Computed values

At the transition-state theory on rev-vdW-DF2//r2SCAN+rVV10 level, the reaction O-H* + Hf(MeCp)2Me2 → O-Hf(MeCp)2Me* + CH4 (Hf(MeCp)2Me2 = dimethylbis(methylcyclopentadienyl)hafnium) on methylated amorphous SiO2 (a model of SiOCH), with 2.8 Si-CH3 and 1.4 OH per nm² (1.45 nm² cell, gas at 10 Pa) (remark: this method missed its lab check on sticking probabilities; one patch of a glass that a learned potential made; the slab may have a lower form) shows a Arrhenius activation energy of the reaction from the adsorbed state (250 °C) of 0.38 eV, a log10 of the rate constant of the reaction from the adsorbed state in s⁻¹ (250 °C) of 7.6, a log10 of the reverse rate constant in s⁻¹ (250 °C) of -12.1 and a log10 of the reaction probability per collision (250 °C) of -4.1.
According to transition-state theory on r2SCAN+rVV10, the reaction O-H* + HfCp(NMe2)3 → O-Hf(C5H5)(NMe2)2* + HNMe2 (HfCp(NMe2)3 = (cyclopentadienyl)tris(dimethylamido)hafnium) at a full inhibitor layer of hexafluoroacetylacetone (enol) (bound by Hhfac + OH* → C5HO2F6* + H2O; 2.5 per nm²), less one molecule per cell, on amorphous HfO2 with 6.7 OH per nm² (1.19 nm² cell, gas at 10 Pa) (remark: not checked against measurements; from a constrained structure, not a true saddle; one patch of a glass that a learned potential made; the reference layer relaxed to a lower form; with estimated vibrations) has a Arrhenius activation energy of the reaction from the adsorbed state (250 °C) of 0.77 eV, a log10 of the prefactor of the reaction from the adsorbed state in s⁻¹ (250 °C) of 8.1, a log10 of the rate constant of the reaction from the adsorbed state in s⁻¹ (250 °C) of 0.6, a log10 of the reverse rate constant in s⁻¹ (250 °C) of 5.4 and a log10 of the reaction probability per collision (250 °C) of -9.7.
At the transition-state theory on rev-vdW-DF2//r2SCAN+rVV10 level, the reaction [C4H9O3P]H* + Mo(NtBu)2(NMe2)2 → [C4H9O3P]Mo(NtBu)2(NMe2)* + HNMe2 (Mo(NtBu)2(NMe2)2 = bis(tert-butylimido)bis(dimethylamido)molybdenum) at a full inhibitor layer of butylphosphonic acid (bound by BuPO3H2 + OH* → PC4H10O3* + H2O; 5.4 per nm²) on amorphous Al2O3 with 7.2 OH per nm² (1.11 nm² cell, gas at 10 Pa) (remark: not checked against measurements; crowded by its periodic images; one patch of a glass that a learned potential made; the reference layer relaxed to a lower form; the slab has a lower form; with estimated vibrations) shows a Arrhenius activation energy of the reaction from the adsorbed state (250 °C) of 1.13 eV and a log10 of the rate constant of the reaction from the adsorbed state in s⁻¹ (250 °C) of 1.6.
At the transition-state theory on r2SCAN+rVV10 level, the reaction [C5H14NSi]* + SiH2I2 → I* + [C5H14NSi]SiH2I* at a full inhibitor layer of (dimethylamino)trimethylsilane (bound by SiMe3(NMe2) → SiC5H14N* + ½ H2; 2.0 per nm²) on bare W(110) (1.48 nm² cell, gas at 10 Pa) (remark: not checked against measurements; with estimated vibrations) shows a Arrhenius activation energy of the reaction from the adsorbed state (400 °C) of 0.68 eV, a log10 of the prefactor of the reaction from the adsorbed state in s⁻¹ (400 °C) of 12.9, a log10 of the rate constant of the reaction from the adsorbed state in s⁻¹ (400 °C) of 7.8 and a log10 of the reaction probability per collision (400 °C) of -7.0.
According to transition-state theory on optB88-vdW//r2SCAN+rVV10, the reaction SiMe2(nOct)(NMe2) → C12H28NSi* + H* (by C-H scission; SiMe2(nOct)(NMe2) = (dimethylamino)dimethyl(octyl)silane) on Cu (111), bare (in-plane cell area 1.48 nm², pressure of the gas 10 Pa) (remark: r2SCAN+rVV10 missed its lab check on sticking probabilities; crowded by its periodic images) has a Arrhenius activation energy of the reaction from the adsorbed state (250 °C) of 1.25 eV, a log10 of the rate constant of the reaction from the adsorbed state in s⁻¹ (250 °C) of 0.1, a log10 of the reverse rate constant in s⁻¹ (250 °C) of 6.0 and a log10 of the reaction probability per collision (250 °C) of -4.5.
At the transition-state theory on optB88-vdW//r2SCAN+rVV10 level, the reaction [C2H3O2]* + HfCp2Cl2 → Cl* + [C2H3O2]Hf(C5H5)2Cl (HfCp2Cl2 = dichlorobis(cyclopentadienyl)hafnium) at a full inhibitor layer of acetic acid (bound by AcOH + NH2* → C2H3O2* + NH3; 4.3 per nm²) on a-Si₃N₄ slab terminated by NH₂ (4.3 nm⁻²) and NH (4.3 nm⁻²) (in-plane cell area 1.16 nm², pressure of the gas 10 Pa) (remark: not checked against measurements; from a constrained structure, not a true saddle; its edge-sharing tetrahedra may be unusually reactive; one patch of a glass that a learned potential made; the slab has a lower form; with estimated vibrations) shows a Arrhenius activation energy of the reaction from the adsorbed state (250 °C) of 2.44 eV, a log10 of the rate constant of the reaction from the adsorbed state in s⁻¹ (250 °C) of -12.1 and a log10 of the reaction probability per collision (250 °C) of -20.1.
According to transition-state theory on rev-vdW-DF2//r2SCAN+rVV10, the reaction Ru(chd)(CO)3 → Ru(chd)(CO)2* + CO* (Ru(chd)(CO)3 = tricarbonyl(1,3-cyclohexadiene)ruthenium) at a full inhibitor layer of butanethiol (bound by BuSH → C4H9S* + ½ H2; 5.7 per nm²) on Ru (0001), bare (in-plane cell area 1.57 nm², pressure of the gas 10 Pa) (remark: not checked against measurements; from a constrained structure, not a true saddle; the inhibitors move aside, over an unknown barrier; the top may be a constrained point on the way into the layer; with estimated vibrations) has a Arrhenius activation energy of the reaction from the adsorbed state (250 °C) of 3.89 eV, a log10 of the rate constant of the reaction from the adsorbed state in s⁻¹ (250 °C) of -25.4 and a log10 of the reaction probability per collision (250 °C) of -40.8.